First-principles data

At the Meep, on r²SCAN+rVV10 with the gap of HSE06 level, orthorhombic PbCrO4 (No. 62) shows an ER of the wire-grid polarizer (WGP) at 248 nm of 19.0 dB and a WGP transmittance at 248 nm of 54 %.
At the Meep, on r²SCAN with the gap of HSE06 level, tetragonal PbTiO3 (P4mm) shows an ER of the wire-grid polarizer (WGP) at 248 nm of 23.7 dB and a WGP transmittance at 248 nm of 41 %.
According to Meep, on r²SCAN, monoclinic Sc3ZrO (No. 8) has an ER of the wire-grid polarizer (WGP) at 248 nm of 20.6 dB and a WGP transmittance at 248 nm of 43 %.
At the Meep, on r²SCAN with the gap of HSE06 level, β-CaCr2O4 shows an ER of the wire-grid polarizer (WGP) at 248 nm of 5.1 dB and a WGP transmittance at 248 nm of 84 %.
According to Meep, on r²SCAN, orthorhombic Ti6VIr5 (No. 65) has an ER of the wire-grid polarizer (WGP) at 248 nm of 32.1 dB and a WGP transmittance at 248 nm of 54 %.
At the Meep, on r²SCAN+U with the gap of HSE06 level, NaRu2V3O12 (P-1) shows an ER of the wire-grid polarizer (WGP) at 248 nm of 21.1 dB and a WGP transmittance at 248 nm of 50 %.
According to Meep, on r²SCAN, orthorhombic MnNi2 (No. 65) has an ER of the wire-grid polarizer (WGP) at 248 nm of 23.8 dB and a WGP transmittance at 248 nm of 47 %.
According to Meep, on r²SCAN+rVV10, orthorhombic Sc3CoC4 (No. 71) has an ER of the wire-grid polarizer (WGP) at 248 nm of 31.6 dB and a WGP transmittance at 248 nm of 44 %.
According to Meep, on r²SCAN, orthorhombic Sr3Pt3Zn (No. 63) has an ER of the wire-grid polarizer (WGP) at 248 nm of 19.9 dB and a WGP transmittance at 248 nm of 43 %.
According to Meep, on r²SCAN, orthorhombic Tl5PbBi2 (No. 55) has an ER of the wire-grid polarizer (WGP) at 248 nm of 17.0 dB and a WGP transmittance at 248 nm of 49 %.
According to Meep, on r²SCAN, hexagonal NiSn (No. 191) has an ER of the wire-grid polarizer (WGP) at 248 nm of 28.9 dB and a WGP transmittance at 248 nm of 48 %.
According to Meep, on r²SCAN, tetragonal NaNi4H7 (No. 139) has an ER of the wire-grid polarizer (WGP) at 248 nm of 8.1 dB and a WGP transmittance at 248 nm of 57 %.